{"compound": "InSbF6", "space_group": "C2/m, no. 12", "system": "Pb_{In} defect, 1 in 4", "method": "r2SCAN", "average distance from the dopant site to its 6 nearest neighbors [Å]": 2.397}
{"compound": "NbTaTi2O8 (010) surface", "space_group": "Immm, no. 71", "system": "9.9 Å film", "method": "r2SCAN", "magnetization M [Bohr magnetons per atom]": 0.17}
{"compound": "Sc2CS", "space_group": "P63/mmc, no. 194", "system": "As_{S} defect, 1 in 8", "method": "PBEsol", "substitution energy E_sub [eV]": 2.69}
{"compound": "δ3-molybdenum mononitride", "system": "Ge_{Mo} defect (site 1 of 2), 1 in 16", "method": "r2SCAN-L", "remark": "doubtful: a reported test of magnetic order or of stability may not show what is said of it", "substitution energy E_sub [eV]": 4.22}
{"compound": "ScIrRh6", "space_group": "Fm-3m", "system": "neutral Ir-on-Rh antisite, 32-atom cell, from the pure elements", "method": "r2SCAN", "energy of formation [eV]": -0.03}
{"compound": "AuMg2Ba (001) surface", "space_group": "Cmcm, no. 63", "system": "16.8 Å film", "method": "LDA", "calculated band gap Eg [eV]": 0.00}
{"compound": "rock salt baria", "method": "WC", "remark": "doubtful: it includes the strain energy of another functional's geometry", "ΔEf [eV/atom]": -2.58, "measured": "formation enthalpy = -548.1 kJ/mol (cubic, 298 K)"}
{"compound": "Nb3TaVN5", "space_group": "Cm", "method": "rSCAN", "remark": "doubtful: it includes the strain energy of another functional's geometry", "ΔEf [eV/atom]": -1.28}